Simulation summary

orthorhombic Mg₂Pd₂Al (No. 71), +1% strain applied along the [001] axis; PET-OMAD-S (machine-learned potential); lowest optical phonon at the zone centre (negative if imaginary) 68.15 cm⁻¹
tetragonal InAlAsP (No. 115); DFT-PBEsol; lowest optical phonon at the zone centre (negative if imaginary) 54.48 cm⁻¹; mean lattice thermal conductivity at 300 K 17.58 W/(m K); lattice thermal conductivity across the c axis at 300 K 20.10 W/(m K); mean lattice thermal conductivity at 300 K with a single isotope of each element 17.61 W/(m K)
monoclinic Rb₂LiTlI₄ (No. 10); SevenNet-0+D3(BJ) (machine-learned potential); lowest optical phonon at the zone centre (negative if imaginary) -90.65 cm⁻¹
tetragonal MgLa₂Ga₃ (No. 123); DFT-r2SCAN; lowest optical phonon at the zone centre (negative if imaginary) 59.64 cm⁻¹
hexagonal Ti₂Se (No. 194); HISS; lowest optical phonon at the zone centre (negative if imaginary) 110.0 cm⁻¹
monoclinic SnGeSi₂O₈ (No. 12); PET-OMAD-S (machine-learned potential); lowest optical phonon at the zone centre (negative if imaginary) 149.2 cm⁻¹; mean lattice thermal conductivity at 300 K 23.79 W/(m K); mean lattice thermal conductivity at 300 K with a single isotope of each element 24.79 W/(m K)
tetragonal MgCdPt₂In₂ (No. 115), biaxially strained by -1% in the (001) plane; PET-OMAD-S (machine-learned potential); lowest optical phonon at the zone centre (negative if imaginary) 68.90 cm⁻¹
Ba2TlTaO6 (Fm-3m), +1.6% uniaxial strain along [001]; DFT-HSE06; lowest optical phonon at the zone centre (negative if imaginary) -97.26 cm⁻¹
Nb10SnPb (C2/m), -1.5% uniaxial strain along [100]; PET-OMAD-S (machine-learned potential); lowest optical phonon at the zone centre (negative if imaginary) 69.61 cm⁻¹
MgLa2ZrO6 (C2/m); MACE-MPA-0 (machine-learned potential); lowest optical phonon at the zone centre (negative if imaginary) 36.81 cm⁻¹
orthorhombic Ag₃Cu (No. 25); PET-OMAD-S (machine-learned potential); lowest optical phonon at the zone centre (negative if imaginary) 73.63 cm⁻¹
orthorhombic Sn₂F₃Br (No. 63); DFT-r2SCAN; lowest optical phonon at the zone centre (negative if imaginary) -33.64 cm⁻¹; mean electronic relative permittivity 3.993; long-wavelength refractive index (mean over directions) 1.998
orthorhombic Mg₅Y (No. 65), sheared by +2.4% between the [001] and [100] axes; PET-OMAD-S (machine-learned potential); lowest optical phonon at the zone centre (negative if imaginary) 135.2 cm⁻¹
monoclinic Sc₂NbSiO₇ (No. 8), at the lattice parameters of Sc₂NbVO₇; DFT-PBEsol; lowest optical phonon at the zone centre (negative if imaginary) 93.13 cm⁻¹
rhombohedral ordered CdS₀.₄Se₀.₆ (No. 160); Stillinger-Weber (force field); lowest optical phonon at the zone centre (negative if imaginary) 44.49 cm⁻¹
trigonal In₂GaN₃ (No. 164); DFT-r2SCAN; lowest optical phonon at the zone centre (negative if imaginary) 81.01 cm⁻¹; mean lattice thermal conductivity at 300 K 4.434 W/(m K); lattice thermal conductivity across the c axis at 300 K 4.268 W/(m K); lattice thermal conductivity along the c axis at 300 K 4.766 W/(m K); mean lattice thermal conductivity at 300 K with a single isotope of each element 4.439 W/(m K)